Calculated properties

compound & symmetry & functional & birefringence at 285 nm, if that lies below the direct gap & refractive index at 285 nm, if that lies below the direct gap \\
\hline
Ba$_{2}$InO$_{3}$Cl & No. 129 & r2SCAN with independent particles and G0W0's gap, at 285 nm & 0.013 & 2.11 \\